Simulation summary

r2SCAN+rVV10 gives a PbZrO$_3$(001)/MgAl$_2$O$_4$(100) stack a shortest interatomic distance across the interface of 1.89 Å.